Computed values

formula	symmetry	system	theory	remark	result
K2PbZrTe4	P2/m	neutral lead vacancy (V_Pb), 32-atom simulation cell, with respect to the elemental phases	DFT (LDA)	doubtful: it includes the strain energy of another functional's geometry	energy of formation 2.53 eV
(11-20)-oriented BaV2CoO8 surface	P-3	film thickness 7.7 Å	HISS	-	ionization energy 8.47 eV
SnPt2Se6	P-31m	isolated sheet, 2-layer	r2SCAN+D3(BJ)	-	ionization energy 5.87 eV
ScAlN2	Pmm2	neutral aluminum vacancy (V_Al) (site 1 of 3), supercell of 48 atoms	DFT-r2SCAN	-	calculated largest spacing between adjacent energy levels near the Fermi level 1.347 eV; calculated ε(lowest unoccupied) − ε(highest occupied) 0.000 eV
Sn2Ge2RuP4	P1	-	DFT-HSE06	-	average nearest-neighbor distance around Sn (CN = 4) 2.523 angstrom
(11-20)-oriented Li2BaSrSb2 surface	P-3m1	film thickness 7.2 Å	DFT-HSE06	-	ionization energy 3.83 eV
PtPd2Te6	R-3	-	DFT-r2SCAN	-	electronic density of states near the Fermi level (within about 0.2 eV) 0.463 states/eV per atom
Ir8Co	I4/mmm	(100) surface, 12.1 Å film	DFT-PBEsol	-	surface energy σ 3.41 J/m²